Calculated properties

| crystal | case | functional | remark | Ta-H bond distance [Å] | smallest bond length d(Ta–Ta) [Å] | longest Ta-Ta bond distance [Å] |
|---|---|---|---|---|---|---|
| pristine tantalum (110) substrate | surface Ta atom (bonded to H and 10 Ta; level with the adsorbate-free surface's top heavy atom; one of 4 alike) beside reacted PH3 (split into P (on Ta) and 3 × H (on Ta)), coverage 0.81 per nm² | r2SCAN+rVV10 | other products may be lower | 1.95 | 2.77 | 3.30 |